Computed values

Ta3Nb2CrC6 (tantalum niobium chromium carbide) [P3m1], -4.5% [1-100] uniaxial strain, lateral dimensions fixed
functional: DFT (LDA)
net magnetic moment: 0.10 μB per atom

FeCu2Ga intermetallic [P4/mmm]
functional: DFT-PBEsol
bulk modulus: 167 GPa

Co6AlGaSi4 [P6/mmm]
functional: DFT-PBEsol
formation energy: -0.52 eV per atom

Sr2TaNbN2O4 [P4cc]
functional: DFT-PBEsol
volume: 13.0 Å³ per atom

Co2Pd2Cu intermetallic [I4mm]
functional: DFT-PBEsol
remark: doubtful
magnetocrystalline anisotropy (positive for an easy axis): -0.082 meV/atom
magnetocrystalline anisotropy per volume (positive for an easy axis): -1.065 MJ/m³

NbCo2Pt [Fm-3m]
functional: PET-OMat-S (machine-learned potential)
elastic constant C11: 179.1 GPa
elastic constant C12: 243.0 GPa
elastic constant C44: 92.96 GPa

Bi2AlS4Cl [C2/m]
functional: DFT-r2SCAN
bulk modulus: 32 GPa

C9H5F3MoO3 [P1], at a pressure of 2 GPa
functional: DFT (LDA)
computed smallest direct gap: 3.065 eV

ZnIn3AsTe4 [P1]
functional: DFT-HSE06
computed band gap: 1.38 eV

CdMn3Se2Te2 [R3m]
functional: AM05
remark: not the ground state; doubtful: it includes the strain energy of another functional's geometry
formation energy: -0.12 eV per atom

SrHfSb2 [R-3m]
functional: revTPSS
density of states within about 0.2 eV of the Fermi level: 0.224 states/eV per atom
mean Fermi velocity: 5.956 10⁵ m/s

CoRuP2 (cobalt ruthenium phosphide) [P2_1/m], +0.5% uniaxial strain parallel to [010]
functional: DFT-r2SCAN
longest distance from Co to its first shell of neighbours: 2.912 Å
mean transverse strain: -0.139 %